GGA-PBEsol gives Ti₂ZnAl intermetallic (space group I4/mmm, No. 139) a Debye temperature Θ_D from the average sound velocity of 444.4 K.

GGA-PBEsol predicts that the scandium indium nitride Sc₄In₃N₇ (space group R3̄m, No. 166) has a Debye temperature Θ_D from the average sound velocity of 658.8 K.